First-principles data

Compound	Case	Functional	Remark	Result
isolated slab with 6 metal-atom layers built from bulk ferroelectric Pca21 ZrO₂ in the (001) orientation	[001] polar axis, 1×2 in-plane cell, 2 × (OH⁻ added to the positive side, H⁺ to the negative side), 1 × Zr→Zn substitution and 1 × O vacancy in each 53 Å² cell, dopants at mid-thickness	one-shot HSE06 on r2SCAN+rVV10 orbitals and geometries	not checked against measurements; the doped film is only metastable; sensitive to the arrangement of H; the k-mesh can miss a band edge	ionisation energy EI on the P+ side 7.26 eV; IP (P⁻ surface) 7.88 eV; EA of the positively polarized surface 2.13 eV; electron affinity of the negative polar surface 2.74 eV; calculated band gap Eg (counting any surface states) 5.1 eV
initially clean Si(111)-(2×2) adatom–rest-atom surface after adsorption of 5.2 Cl atoms per nm²	removal of one surface atom as SiCl(g), 1.53 nm² surface cell	r2SCAN+rVV10	not checked against measurements; a rebuilt layer, which a real surface needn't reach; an upper bound	removal energy at the easiest site found, with any ligands taken from the surface 3.97 eV